GGA-PBEsol gives a (0001) surface slab of Sc2O3 (scandium oxide) (about 7 Å thick, with selenium in place of the outermost oxygen) an E_vac − EF of 4.82 eV.

GGA-PBE gives Zr2Ge2PCl in P4mm (remark: doubtful) a density of electronic states g(E) within roughly 0.4 eV on either side of the Fermi level of 0.230 states/eV per atom.

GGA-PBEsol gives AlGa3Sb4 in P-43m an average volume per atom of 28.7 Å³ per atom.

SevenNet-l3i5 (machine-learned potential) gives BaSr2HfTi2O9 in P-3m1 a ΔEf of -3.20 eV/atom.

GGA-PBEsol gives ZnCdNi4O8 in F-43m a ΔEf of -0.95 eV/atom.

GGA-PBE gives the (10-10) surface of HfNbAlC in P-3m1 (13.9 Å film) an E_vac − EF of 3.89 eV.

rev-vdW-DF2 gives a two-dimensional crystal of MoTeSe in C2/m (2-layer slab) (remark: doubtful) a CBM effective mass of 0.62 m_0.

r²SCAN predicts that Se-site Sb (SbSe) in a sheet of Sn2PtS4Se2 (site fraction 1/6) has a largest single-site spin moment (m_max) of 0.147 μB.

GGA-PBEsol predicts that a HfTi2(11-20) slab in P-6m2 (4.7 Å thin film) has a surface energy per unit area of 1.93 J/m².

PET-OMAD-S (machine-learned potential) gives a HfZrTiN3(010) slab in Imm2 (8.9 Å thin film) a surface energy per unit area of 1.36 J/m².

GGA-PBEsol predicts that a Zr4AgCu(100) slab in C2/m (11.4 Å thin film) has a mean NN distance of 2.825 Å, a geometric slab thickness excluding atomic radii of 9.252 Å and a shortest interatomic distance of 2.750 Å.

PBE+D3(BJ) predicts that a two-dimensional crystal of delta-gallium selenide in P6_3mc (1L nanosheet) has a cleavage energy of 0.30 J/m².